DFT results

Q: What does transition-state theory on rev-vdW-DF2//r2SCAN+rVV10 give for the reaction O-[C3H9Si]* + AlEt3 → O-AlEt2* + [C3H9Si]Et (AlEt3 = triethylaluminium) at a full inhibitor layer of (dimethylamino)trimethylsilane (bound by SiMe3(NMe2) + H* → SiC3H9* + C2H7N; 0.7 per nm²) on SiOCH, modeled as methylated amorphous SiO2 with 2.8 Si-CH3 and 1.4 OH per nm² (A = 1.45 nm², P = 10 Pa) (remark: not checked against measurements; one patch of a glass that a learned potential made; the slab may have a lower form; with estimated vibrations)?
A: The log10 of the surface reaction rate constant relative to the adsorbed state, k in s⁻¹, T = 250 °C is -4.9.